Calculated properties

Q: What does DFT-r2SCAN give for Zr6AgIn in Pm-3?
A: The interband ε2 (0.5 eV) is 80, the interband ε2 (0.75 eV) is 82, the interband ε2 (1 eV) is 57, the interband ε2 (1.25 eV) is 49, the interband ε2 (1.5 eV) is 39 and the interband ε2 (2 eV) is 20.

Task: estimate the DFT-r2SCAN result for SrS3O9 in P2_1.
Answer: distance to the next valence band 0.00 eV